compound	space group	system	theory	remark	result
orthorhombic Eu4AgAs	Cmmm	-	DFT (LDA)	-	spin polarisation near the Fermi level 52.30 %; largest spin moment on one atom 6.838 μB
tetragonal InGa2AlSb4	P-42m	+2% equibiaxial strain in (001), other strain components zero	DFT (r2SCAN)	-	calculated band gap 0.2 eV
rhombohedral CaMgS2O8	R-3	-	DFT (LDA)	-	volume 10 Å³/atom
trigonal V2Fe	P-3m1	5 GPa	hybrid DFT (HSE06)	without LO-TO splitting	highest zone-center phonon frequency 336 cm-1